Calculated properties

* C13H10O4S2 (P21/m): r²SCAN+rVV10 shifted to the HSE06 gap V-number 9.5
* C13H10F3N3O2 (P-1): r²SCAN+rVV10 shifted to the HSE06 gap V-number 9.3
* C19H16N2O4 (No. 1): r²SCAN+rVV10 shifted to the HSE06 gap V-number 12
* SrF4 (No. 12): r²SCAN shifted to the HSE06 gap V-number 9.2
* C26H26F6N8O6Si (P-1): r²SCAN+rVV10 shifted to the HSE06 gap V-number 8.5
* C18H14F2N2Si (No. 2): r²SCAN+rVV10 shifted to the HSE06 gap V-number 6.5
* Na2PdF5 (C2/m): r²SCAN shifted to the HSE06 gap V-number 3.6
* CuLa4O7 (No. 12): r²SCAN shifted to the HSE06 gap V-number 12